An O atom (bonded to 2 Ga and 1 Zn; 1.60 Å from the defect) at interstitial H (charge +1; as a hydroxyl; nearest metals Ga at 2.3 Å, Zn at 2.4 Å, Ga at 2.5 Å, Ga at 2.5 Å and Zn at 2.6 Å) in amorphous oxide of Ga and Zn in the atomic ratio 2:1 was studied in r2SCAN meta-GGA (remark: not checked against measurements; a learned potential made the glass; without the cell's charged background, about 0.2 eV higher per unit of positive charge; with the core hole its sign may differ), where its O 1s binding energy shift in the initial-state approximation, relative to the O mean in the pristine film equals 0.06 eV and its initial-state chemical shift of the O 1s XPS binding energy from the same atom's defect-free value equals 0.31 eV.

the reaction (CH3)3CNH2* → CH3C(CH2)(CH3)NH2* + H* on Ru(0001) precovered with 1.3 PhEt per nm² (1.59 nm² cell, PhEt: ethylbenzene) was studied in optB88-vdW//rev-vdW-DF2 (remark: the same calculation in rev-vdW-DF2 missed its lab check on clean surfaces' barriers), where its energy barrier for the surface reaction from the adsorbed initial state equals 0.79 eV.

the reaction SiH3CH3* → SiH2CH3* + H* on Si-terminated MnP-type RhSi(011) (axes b < a < c) precovered with 20.2 Rh per nm² (supercell area of 1.58 nm²) was studied in RPBE//rev-vdW-DF2 (remark: not checked against measurements; it may split as it lands), where its energy change of the surface reaction, each species adsorbed on its own equals -1.96 eV.

Within r²SCAN + Landauer transport, a NiAl bicrystal (CsCl structure type) with Al atoms replaced by Ru at its Σ9 (221)[1-10] symmetric tilt boundary (4.06 at/nm² of solute) (remark: this method missed its lab check on pure metals' clean boundaries; a lower structure may exist; may not be converged) is found to have a solute contribution to the specific grain boundary resistance of 0.37 fΩ m², a resistance–area product (RA) of 1.49 fΩ m², a mean electron reflectivity of 61.2 % and a Landauer conductance per unit area of 0.4108 ×10¹⁵ S/m².

The reaction GaCl(g) → GaCl* (adsorption of a growth species) on InN(000-1)-(2×2)-In_ad, clean surface (1.30 nm² supercell) was studied in r²SCAN+rVV10 (remark: not checked against measurements; a bond of the slab itself opens), where its energy of adsorption (negative when energetically favourable) equals -3.38 eV.

an adsorbed cobalt cluster of 4 atoms on clean GaN(10-10) (lowest-energy isomer identified, without surface reaction) was studied in HSE06+D3(BJ)//r²SCAN+rVV10 (remark: the same calculation in r2SCAN+rVV10 missed its lab check; the intact adatom is only metastable; the flat form isn't level), where its Eb = [n E_adatom/slab − E_cluster/slab − (n − 1) E_slab]/n equals 0.33 eV.

Within HSE06 hybrid DFT, F on O's site next to Zn on Al's site in alpha-Al2O3 in R-3c (charge +1, spin 1/2, about C1 symmetry, nucleus: F with 2 Al at 1.89 to 1.96 Å, part of the defect, 2.72 Å from the atom with the most spin) (remark: in a test radical the isotropic part was over 25% off the all-electron value) is found to have a Fermi contact hyperfine constant for ¹⁹F of -14.4 MHz and an anisotropic hf coupling A_aniso of ¹⁹F (A∥ = A_iso + 2A_aniso) of 2.10 MHz.

the gas-phase reaction between Al(CH3)2Cl and atomic O yielding Al(CH2)(CH3)Cl and OH by abstraction was studied in ωB97M-V//ωB97X-D3(BJ), where its ΔH_rxn at 298 K equals -15.9 kJ mol⁻¹, its Gibbs free energy of reaction at 100 °C and 1 bar equals -24.5 kJ mol⁻¹, its Gibbs free energy of reaction at 200 °C and 1 bar equals -27.4 kJ mol⁻¹, its Gibbs free energy of reaction at 300 °C and 1 bar equals -30.5 kJ mol⁻¹ and its Gibbs free energy of reaction at 400 °C and 1 bar equals -33.7 kJ mol⁻¹.